Calculated properties

An F atom (bonded to Ga of the surface) of the adsorbed product of the step WF6 → WF5* + F* on bare GaAs(110) (coverage 0.74 per nm²) was studied in PBEsol ΔSCF on r2SCAN+rVV10 geometries (remark: its lab check passed, but had no case like this; the product may have lower forms; less sure, as electrons probably drifted into a level that the hole pulls down), where its core-level F 1s binding energy (from the vacuum level of the adsorbate-free surface, calibrated to one measured line) equals 688.18 eV.